Within r²SCAN, La5Cu2Au5 (space group C2/m) is found to have a bulk resistivity times mean free path along the axis where the product is largest of 33.6 ×10⁻¹⁶ Ω m². Sn3As2P (space group I4/mmm, tetragonal) was studied in r²SCAN, where its bulk resistivity times mean free path along the axis where the product is largest equals 10.3 ×10⁻¹⁶ Ω m². the yttrium gallium sulfide Y3GaS (space group P21/m, monoclinic) was studied in r2SCAN+rVV10, where its bulk resistivity times mean free path along the axis where the product is largest equals 71.7 ×10⁻¹⁶ Ω m². Within r²SCAN, TiV4W5 intermetallic (space group P4/mmm, tetragonal) is found to have a bulk resistivity times mean free path along the axis where the product is largest of 10.9 ×10⁻¹⁶ Ω m². the lanthanum cobalt silicide LaCo2Si (space group P63/mmc, hexagonal) was studied in r²SCAN, where its bulk resistivity times mean free path along the axis where the product is largest equals 14.1 ×10⁻¹⁶ Ω m² and its degree of transport spin polarisation equals 22 %. Within r²SCAN, the indium zirconium sulfide InZr5S8 (space group Cm, monoclinic) is found to have a bulk resistivity times mean free path along the axis where the product is largest of 104 ×10⁻¹⁶ Ω m². Within r²SCAN, Mg6Rh5Bi intermetallic (space group Immm, orthorhombic) is found to have a bulk resistivity times mean free path along the axis where the product is largest of 26.9 ×10⁻¹⁶ Ω m². Within r2SCAN+rVV10, the lanthanum osmium rhodium chloride La4OsRhCl2 (space group P2/m, monoclinic) is found to have a bulk resistivity times mean free path along the axis where the product is largest of 171 ×10⁻¹⁶ Ω m².